Simulation summary

At the r2SCAN, of the electrons alone level, monoclinic TaO2(OCN) [Pc, monoclinic] shows a refractive index of 1.957 and a Δn of 0.312.

Measurements on NaSbO3 (ilmenite, R-3) find a band gap of 3.6 eV. At the DFT-HSE06 level, rhombohedral sodium metaantimonate [R-3c, rhombohedral] shows a theoretical band gap of 2.82 eV.

According to DFT-HSE06, orthorhombic Hg2Zn3(CN)4Cl2 [C222, orthorhombic] has a theoretical smallest direct band-gap energy E_g,dir of 4.59 eV.

At the DFT-r2SCAN level, orthorhombic YbPb2 [Cmmm, orthorhombic] shows a phonon-limited resistivity along the most conductive direction at room temperature of 16.50 μΩ-cm, an electrical resistivity anisotropy ratio (max/min) of 2.67, a phonon-limited resistivity at 77 K from the Ziman formula (r2SCAN) of 5.69 μΩ-cm, a temperature coefficient of the phonon-limited resistivity at room temperature in r2SCAN of 0.337 % per K, a r2SCAN Drude scattering time τ at room temperature of 10.0 fs and an intraband plasma energy at the r2SCAN level of 4.52 eV.

According to phonons alone in PBEsol, at 300 K, hexagonal Re2Pt [P6_3/mmc, hexagonal] has an electron MFP at room temperature of 8.6 nm.

At the DFT-HSE06 level, SnGeI4 [P21/m] shows a theoretical band gap of 1.71 eV.

When GaSe (phase not stated) is measured, the density is 5.03 g/cm³ (298 K). According to r2SCAN+rVV10, monoclinic gallium(II) selenide [C2/m, monoclinic] has a ρ_calc of 4.74 g/cm^3, a ΔE vs. competing phases of 80 meV/atom and a cohesive energy of 3.46 eV atom⁻¹.

At the Boltzmann equation in PET-MAD, on a structure that the potential relaxed and DFT didn't level, Cu3PSe4 [Pmn21] (temperature: 300) shows a coherence fraction κ_C/κ_L at room temperature (MLIP, BTE) of 5 %, a relative contribution of four-phonon processes to the scattering of heat-carrying modes at room temperature, from the Boltzmann transport equation with a machine-learned potential of 11 % and a mean free path above which phonons carry half of the heat at room temperature (Boltzmann transport, machine-learned potential) of 74.4 nm.

At the DFT-r2SCAN level, cubic ScZrCd2 [Pm-3m, cubic] shows an atomic volume of 21.6 A^3/atom.

Measurements on PbSeO3 (P21/m) find a band gap of 3.17 eV. According to DFT-HSE06, PbSeO3 [P21/m] has a theoretical band gap of 4.17 eV.

According to DFT-HSE06, tetragonal Sr5Au2O8 [I4/mmm, tetragonal] has a theoretical smallest direct band-gap energy E_g,dir of 2.98 eV.

According to r2SCAN+rVV10, HfSeI [P42/mmc] has an atomic volume of 27.2 A^3/atom.

According to DFT-r2SCAN, Fe2Se3 [Imm2] has an atomic volume of 24.4 A^3/atom.

At the DFT-r2SCAN level, cubic LuYCo4 [F-43m, cubic] shows a net magnetization of 0.69 Bohr magnetons per atom.

At the r2SCAN+rVV10 level, KSnP [R-3m] shows a ρ_calc of 3.61 g/cm^3 and a cohesive energy of 3.10 eV atom⁻¹.

At the DFT-PBEsol level, monoclinic Zn2H4C(CO3)2 [Cm, monoclinic] shows a ρ_calc of 3.00 g/cm^3.